{"compound": "As3SSc2Y2", "space_group": "Cmmm", "method": "PBEsol", "electronic DOS in a window of about ±0.4 eV centered on the Fermi energy [states/eV per atom]": 0.261, "G_Hill [GPa]": 59.13, "Young's modulus E in the Hill approximation [GPa]": 145.0, "maximum zone-centre phonon frequency ω_max of the modelled cell [1/cm]": 312.9, "mixing energy relative to Sc4As3S and Y4As3S in the Cmmm structure [meV atom⁻¹]": 53.99, "VRH Poisson's ratio": 0.226}
{"compound": "Cu3NiAl8", "space_group": "Pm-3m", "method": "r2SCAN", "remark": "doubtful", "electronic DOS in a window of about ±0.4 eV centered on the Fermi energy [states/eV per atom]": 0.270}
{"compound": "Nb3Se", "space_group": "Pm-3n", "method": "HSE12s+SOC", "electronic DOS in a window of about ±0.4 eV centered on the Fermi energy [states/eV per atom]": 0.451, "G_Hill [GPa]": 88.18, "Young's modulus E in the Hill approximation [GPa]": 227.6, "single-crystal elastic constant C11 [GPa]": 298.0, "single-crystal elastic constant C12 [GPa]": 122.5, "single-crystal elastic constant C44 [GPa]": 88.50}
{"compound": "TiNb2AlC2", "space_group": "P3m1", "method": "r2SCAN", "electronic DOS in a window of about ±0.4 eV centered on the Fermi energy [states/eV per atom]": 0.333}